Simulation summary

W3As4Se12 (P31m) | optB86b-vdW | formation energy -0.23 eV/atom
Rh3TaGe3 (Pm) | r2SCAN meta-GGA | formation energy -0.46 eV/atom